DFT-r2SCAN gives the 193Ir Mössbauer spectrum of CuZn2IrO6 (P2_1/c) an iridium quadrupole splitting Δ of 3.41 mm/s, an Ir-site Vzz of 21.3 ×10²¹ V/m² and an Ir-site field-gradient asymmetry parameter of 0.47.
DFT-r2SCAN predicts that the 197Au Mössbauer spectrum of LaAuSi (Immm) has a gold quadrupole splitting Δ of 5.15 mm/s, an Au-site Vzz of 48.5 ×10²¹ V/m² and an Au-site field-gradient asymmetry parameter of 0.06.
DFT-r2SCAN gives the 197Au Mössbauer spectrum of CaAuIn3 (P21/m) a gold quadrupole splitting Δ of -1.49 mm/s, an Au-site Vzz of -12.9 ×10²¹ V/m² and an Au-site field-gradient asymmetry parameter of 0.75.
DFT-r2SCAN predicts that the 193Ir Mössbauer spectrum of Mg2Ir2Si (Immm) has an iridium quadrupole splitting Δ of -6.25 mm/s, an Ir-site Vzz of -40.5 ×10²¹ V/m² and an Ir-site field-gradient asymmetry parameter of 0.09.
DFT-r2SCAN gives the 197Au Mössbauer spectrum of Ca6IrAu (P-31c) a gold quadrupole splitting Δ of 0.36 mm/s, an Au-site Vzz of 3.38 ×10²¹ V/m² and an Au-site field-gradient asymmetry parameter of 0.00.
DFT-r2SCAN gives the 197Au Mössbauer spectrum of Y2AuAl6Ge4 (R-3m) a gold quadrupole splitting Δ of 0.89 mm/s, an Au-site Vzz of 8.36 ×10²¹ V/m² and an Au-site field-gradient asymmetry parameter of 0.00.
DFT-r2SCAN gives the 197Au Mössbauer spectrum of MnPd4Au4 (I4/mmm) a gold quadrupole splitting Δ of -0.79 mm/s, an Au-site Vzz of -7.29 ×10²¹ V/m² and an Au-site field-gradient asymmetry parameter of 0.34.
DFT-r2SCAN predicts that the 197Au Mössbauer spectrum of HfNb2Au6 (R-3m) has a gold quadrupole splitting Δ of 1.86 mm/s, an Au-site Vzz of 17.4 ×10²¹ V/m² and an Au-site field-gradient asymmetry parameter of 0.27.